HfZrN2O (I4mm) | DFT (LDA) (remark: doubtful) | directionally averaged hole effective mass (harmonic mean) 0.581 m₀
monoclinic SrGeN₂ (P2₁/c) | r2SCAN+SOC (remark: doubtful) | directionally averaged hole effective mass (harmonic mean) 1.981 m₀
monoclinic rubidium zinc iodide RbZnI₃ (C2/m) | HSEsol (remark: doubtful) | directionally averaged hole effective mass (harmonic mean) 0.970 m₀
monoclinic scandium zirconium oxide Sc₂Zr₂O₇ (C2/m) | HLE17 (remark: doubtful) | directionally averaged hole effective mass (harmonic mean) 4.246 m₀
monoclinic cesium potassium gold carbide CsK₂Au₃C₆ (C2/m) | GAM | directionally averaged hole effective mass (harmonic mean) 0.825 m₀ | excess enthalpy over a mechanical mixture of P4/mmm CsAuC₂ and P4/mmm KAuC₂ 12.77 meV/atom
BaCrO4 (Cmcm) | v2-sregTM (remark: doubtful) | directionally averaged hole effective mass (harmonic mean) 6.937 m₀
monoclinic CdHgGeTe₄ (C2) | DFT-PBEsol | directionally averaged hole effective mass (harmonic mean) 0.159 m₀ | excess enthalpy over a mechanical mixture of I-42m Hg₂GeTe₄ and I-42m Cd₂GeTe₄ 0.951 meV/atom
Zr4S7Se (Cm), sheet, 2 layers | DFT (LDA) | directionally averaged hole effective mass (harmonic mean) 0.228 m₀
rhombohedral cesium rubidium copper antimonide CsRb₄CuSb₂ (R-3m) | DFT-r2SCAN (remark: doubtful) | directionally averaged hole effective mass (harmonic mean) 1.025 m₀
monoclinic AgZnPS₂O₂ (C2) | LMBJ (remark: doubtful) | directionally averaged hole effective mass (harmonic mean) 1.250 m₀
monoclinic PdGeS₂Te (C2/m) | GLLB-SC (remark: doubtful) | directionally averaged hole effective mass (harmonic mean) 0.776 m₀
orthorhombic NaMg₂AlSe₂S₂ (Fmm2) | DFT-HSE06 | directionally averaged hole effective mass (harmonic mean) 1.728 m₀ | excess enthalpy over a mechanical mixture of I-42m NaMg₂AlS₄ and I-42m NaMg₂AlSe₄ 5.511 meV/atom